First-principles data

Calculations on Bi15 O48 Ru1 Sc16 (R3, No. 146) with r²SCAN yield a density ρ of 7.21 g cm⁻³, a decomposition energy ΔE_d (compound minus competing phases) of 63 meV atom⁻¹ and an atomization energy per atom of 5.52 eV atom⁻¹. Calculations on the (112) surface of Ga4 Pd7 Sm3 (C2/m, No. 12) with r²SCAN (remark: on (112), C next to Pd and Sm, H to Pd) yield a r2SCAN final-state (FS) energy of CH₄ split into neighbouring adsorbates of 0.31 eV. With r²SCAN, we obtain for Co4Ni12Si31 (R3m) (no spin) a V/N of 13.0 Å³/atom. Calculations on Ba3 Sn2 (P4/mbm, No. 127) with r²SCAN (remark: the magnetic order is undecided) yield a total magnetic moment per atom of 0.09 μB per atom. With r²SCAN, we obtain for the (0001) surface of alpha2-Ti₃Al (remark: on (0001), nearest to Ti) a r²SCAN barrier height E_b for dissociative chemisorption of gaseous H₂ of 0.02 eV and a r2SCAN saddle-point energy for H₂ dissociation of 0.02 eV. Calculations on the (510) surface of Mn3 Pd7 (C2/m, No. 12) with r²SCAN yield an adsorption energy E_ads of H at the r2SCAN level of -0.53 eV, an adsorption energy E_ads of S at the r2SCAN level of -1.487 eV and a r2SCAN adsorption energy of H relative to that of S of 0.96 eV. Calculations on the (100) surface of spiroffite-type Co₂Te₃O₈ with r²SCAN yield a surface formation energy of 0.51 J m-2. Calculations on the (100) surface of Au2 Bi4 Sr1 (P4₂/mnm, No. 136) with r2SCAN+rVV10 yield an electron work function of 3.57 eV.